DFT results

With r2SCAN+rVV10, we obtain for GeTa4W4S16 [C2/m] (no spin) an atomic volume of 19 Å^3/atom.
Calculations on CuNi2O4 [C2/c] with r2SCAN+U yield an atomic volume of 10 Å^3/atom.